## wurtzite zinc oxide (space group P63mc), K substitutional on Zn, charge 0, spin 1/2, about Cs symmetry, nucleus: K with 5 O at 2.39 to 3.16 Å, part of the defect, 2.39 Å from the atom with the most spin
PBEsol on HSE06 geometries results
remark: another electronic state than HSE06's
C_Q(³⁹K): -0.34 MHz
Voronoi atomic spin population ρ: 0.011 electrons

## α-quartz silica, Mg–K complex (Mg_Si–K_i), charge 0, spin 1/2, about C1 symmetry, nucleus: K with 9 O at 2.43 to 3.07 Å and 1 Mg at 2.78 Å, part of the defect, 4.28 Å from the atom with the most spin
HSE06 results
remark: HSE06, which gave the structure, may spread the hole too far
C_Q(³⁹K): -3.07 MHz
asymmetry parameter of the electric-field-gradient (EFG) tensor: 0.34
Voronoi atomic spin population ρ: 0.005 electrons
local p-channel spin population (PAW-sphere projection): 0.003 electrons
d-orbital spin population in the atom's PAW sphere: 0.001 electrons